Calculated properties

PBEsol on HSE06 geometries gives interstitial Pt in alpha-quartz SiO2 (space group P3221) (charge -1, spin 1/2, about C1 symmetry, nucleus: Pt with 1 Si at 2.20 Å and 2 O at 2.34 to 2.35 Å, part of the defect and with the most spin) (remark: transition-metal guests' couplings missed their lab check; this charge is never the stable one; the orbital term is left out, and may be large) a ¹⁹⁵Pt dipolar hyperfine constant A$_{dip}$ (A$_{∥}$ = A$_{iso}$ + 2A_dip) of 60.3 MHz. r2SCAN on HSE06 geometries predicts that an interstitial Pt atom in diamond cubic elemental silicon (space group Fd$\bar{3}$m) (charge +1, spin 1/2, about C2h symmetry, nucleus: Pt with 6 Si at 2.38 to 2.43 Å, part of the defect, 2.38 Å from the atom with the most spin) (remark: transition-metal guests' couplings missed their lab check; probably depends on the cell's size; the orbital term is left out, and may be large; in a test radical the isotropic part was over 25% off the all-electron value) has a ¹⁹⁵Pt dipolar hyperfine constant A$_{dip}$ (A$_{∥}$ = A$_{iso}$ + 2A_dip) of -18.9 MHz. HSE06 predicts that Pt on Zn's site in wurtzite ZnO (space group P63mc) (charge +1, spin 1/2, about Cs symmetry, nucleus: Pt with 5 O at 2.03 to 2.21 Å, part of the defect and with the most spin) (remark: transition-metal guests' couplings missed their lab check; the orbital term is left out, and may be large) has a ¹⁹⁵Pt dipolar hyperfine constant A$_{dip}$ (A$_{∥}$ = A$_{iso}$ + 2A_dip) of 235 MHz.